Formula & Symmetry & System & Theory & Remark & Substitution energy [eV] \\
\hline
Sc3P2 & Pnma & As on the P site (7-fold site), 1 in 16 & r2SCAN+D3(BJ)-ATM+SOC & doubtful: it includes the strain energy of another functional's geometry & 0.34 \\
CaGa4O7 & C2/c & P on the O site (site 1 of 4), 1 in 14 & DFT (LDA) & doubtful: it includes the strain energy of another functional's geometry & 5.92 \\
TiRh3 & Pm-3m & Sb substituting for Rh, 1 in 24 & DFT (LDA) & doubtful: it includes the strain energy of another functional's geometry & -0.72 \\
TaCo2Al & Fm-3m & Pd substituting for Al, 1 in 8 & MACE-MPA-0 (machine-learned potential) & - & 0.80 \\
Mg2MoPd9 & P4/mmm & Zn on the Mg site, 1 in 8 & DFT-PBEsol & - & 0.59 \\
InAl3P4 & Pm & B substituting for Al (site 2 of 3), 1 in 12 & PET-OMat-S (machine-learned potential) & - & 1.58 \\
Y4ZnSe3 & I4/mmm & Cl on the Se site (site 1 of 2), 1 in 12 & DFT-PBEsol & - & 0.61 \\
Mg14InGa & P4/mmm & Li substituting for Ga, 1 in 4 & DFT-PBEsol & - & 0.35 \\
MoCuAl4 & P4/mmm & vanadium on the Mo site, 1 in 4 & DFT-r2SCAN & - & -0.07 \\
211 MAX phase Ta2AlC & - & Sn on the Al site, 1 in 8 & DFT-r2SCAN & - & 0.89 \\
CsHS & I4/m & Bi on the S site, 1 in 8 & DFT-r2SCAN & - & 3.26 \\
CdI2-type ZrTe2 & - & Pt on the Zr site, 1 in 9 & vdW-DF3-opt2 & - & 2.73 \\
ordered Ga0.25Al0.75P0.5Sb0.5 & Amm2 & Pb on the Ga site, 1 in 4 & DFT-r2SCAN & - & 1.42 \\
Hf4CuGaC2 & P-6m2 & Ni on the Cu site, 1 in 4 & PET-OMat-S (machine-learned potential) & - & -0.22 \\
Fe3Al2Si3 & P-1 & Tl on the Al site (15-fold site), 1 in 8 & DFT-PBEsol & - & 2.61 \\
Ti6O & C2/m & P substituting for O, 1 in 4 & DFT-PBEsol & - & 4.91 \\
ScHf2Rh4Zn & R-3m & Al substituting for Zn, 1 in 4 & rev-vdW-DF2 & doubtful: it includes the strain energy of another functional's geometry & -0.54 \\
Cd2ZnSe3 & P31m & Te substituting for Se (next to 3 Cd and 1 Zn), 1 in 18 & DFT (LDA) & doubtful: it includes the strain energy of another functional's geometry & 0.64 \\
Mg2In9Bi & P4/mmm & Cd substituting for Mg, 1 in 4 & DFT-r2SCAN & - & 0.31 \\
TiW & R3 & Ta substituting for W (12-fold site), 1 in 16 & vdW-DF2 & doubtful: it includes the strain energy of another functional's geometry & 0.10 \\
ordered Hf0.75Ti0.25Al2 & R3m & Nb on the Ti site, 1 in 4 & DFT-r2SCAN & - & 0.15 \\
rhombohedral BaBiO3 & R-3 & Ga substituting for Bi (site 1 of 2), 1 in 6 & DFT-r2SCAN & - & -1.39 \\
SrMgPt2Zn & I-4m2 & Y on the Sr site, 1 in 5 & r2SCAN+SOC & doubtful: it includes the strain energy of another functional's geometry & -0.54 \\
KCuZrSe3 & Cmcm & Bi on the Se site (3-fold site), 1 in 18 & DFT (LDA) & doubtful: it includes the strain energy of another functional's geometry & 2.63 \\
HfSn2Pt2S10 & P3m1 & Ga on the Sn site (site 1 of 2), 1 in 6 & r2SCAN+rVV10 & - & 0.54 \\
ZrS & P4/nmm & Hf on the Zr site, 1 in 16 & DFT-r2SCAN & - & 0.51 \\
L10 NiFe & P4/mmm & Sn on the Fe site, 1 in 16 & SevenNet-l3i5 (machine-learned potential) & - & 0.33 \\
Ca3Zn2Ga9 & C2/m & Hg substituting for Ga (12-fold site), 1 in 18 & optB88-vdW & doubtful: it includes the strain energy of another functional's geometry & 0.09 \\
SrMgAu2Ga2 & P-3m1 & Sn substituting for Mg, 1 in 9 & DFT-HSE06 & doubtful & 1.14 \\
hcp Al & P6_3/mmc & substitutional Zn, 1 in 48 & DFT-HSE06 & doubtful & 0.16 \\
isoferroplatinum (FePt3) & - & Mg on the Fe site, 1 in 8 & TM & not the ground state; doubtful: it includes the strain energy of another functional's geometry & -1.56 \\
Ti3Se5 & P-1 & I substituting for Se (site 3 of 5), 1 in 20 & DFT-HSE06 & - & 1.09 \\